| formula | symmetry | system | method | result |
|---|---|---|---|---|
| alpha-Ti(0001) slab | P63/mmc | 9.2 Å slab | WC | D(E) averaged from about 0.2 eV below to about 0.2 eV above E_F 1.670 states/eV per atom |
| 1T-TiSe2 | - | - | PBE+D3(BJ) | D(E) averaged from about 0.2 eV below to about 0.2 eV above E_F 0.310 states/eV per atom; average band velocity magnitude at E_F 4.200 10⁵ m/s |
| orthorhombic TiNbSi4 | F222 | - | GGA-PBE | D(E) averaged from about 0.2 eV below to about 0.2 eV above E_F 0.261 states/eV per atom |
| AuGaAl | - | slab cut parallel to the (110) plane, approximately 11 Å thick | GGA-PBEsol | D(E) averaged from about 0.2 eV below to about 0.2 eV above E_F 0.311 states/eV per atom |
| tetragonal RhPb2(101) slab | I4/mcm | 6.7 Å slab | r²SCAN | D(E) averaged from about 0.2 eV below to about 0.2 eV above E_F 0.558 states/eV per atom |
| SrCd | - | slab cut parallel to the (110) plane, approximately 11 Å thick | LDA (VWN) | D(E) averaged from about 0.2 eV below to about 0.2 eV above E_F 0.902 states/eV per atom |
| AuCuSn2 | - | slab cut parallel to the (10-10) plane, ~7 Å thick, outermost Sn replaced by Ga | GGA-PBE | D(E) averaged from about 0.2 eV below to about 0.2 eV above E_F 0.333 states/eV per atom |
| PdAuSn8 | C222 | - | GGA-PBEsol | D(E) averaged from about 0.2 eV below to about 0.2 eV above E_F 0.418 states/eV per atom |
| tetragonal RhPt(110) slab | P4/mmm | 3.8 Å slab | LDA | D(E) averaged from about 0.2 eV below to about 0.2 eV above E_F 1.801 states/eV per atom |
| orthorhombic PdNiGeSi(110) slab | Pmm2 | 7.0 Å slab | GGA-PBEsol | D(E) averaged from about 0.2 eV below to about 0.2 eV above E_F 0.373 states/eV per atom |
| 1T-VTe2 | P-3m1 | - | LDA | D(E) averaged from about 0.2 eV below to about 0.2 eV above E_F 0.874 states/eV per atom; average band velocity magnitude at E_F 2.919 10⁵ m/s; spin polarization near the Fermi level -0.57 %; maximum site-projected spin moment 0.231 μB |
| MgAg2Al | Fm-3m | - | GGA-PBEsol | D(E) averaged from about 0.2 eV below to about 0.2 eV above E_F 0.216 states/eV per atom; average band velocity magnitude at E_F 12.94 10⁵ m/s |
| orthorhombic NbMnP(010) slab | Pnma | 5.4 Å slab | r²SCAN | D(E) averaged from about 0.2 eV below to about 0.2 eV above E_F 0.718 states/eV per atom; spin polarization near the Fermi level -0.94 %; maximum site-projected spin moment 3.493 μB |
| orthorhombic Ti2TaAl3(110) slab | Pmmm | 6.9 Å slab | optB86b-vdW | D(E) averaged from about 0.2 eV below to about 0.2 eV above E_F 1.022 states/eV per atom |
| W | - | slab cut parallel to the (110) plane, ~11 Å thick, outermost W replaced by Nb | GGA-PBEsol | D(E) averaged from about 0.2 eV below to about 0.2 eV above E_F 0.668 states/eV per atom |
| delta′-Ti2N(001) slab | - | 6.6 Å slab | GGA-PBE | D(E) averaged from about 0.2 eV below to about 0.2 eV above E_F 0.678 states/eV per atom |